DFT results

Within B3LYP-D4/C-PCM with 12 explicit outer waters, aqueous [NbO(C2HO4)(C2O4)(H2O)2] (pentagonal bipyramidal, singlet, ligand bound by 4 carboxyl O, protonated at carboxyl O; ligand, in any protonation state: oxalate) is found to have a ⟨r(Nb–O_carboxyl)⟩ of 2.179 angstrom, an average Nb=O bond length of 1.724 angstrom, an average Nb–OH₂ bond length of 2.144 angstrom, a number of H-bonds donated to outer-shell waters of 5 and a number of H-bonds accepted by the solute from the outer waters of 6.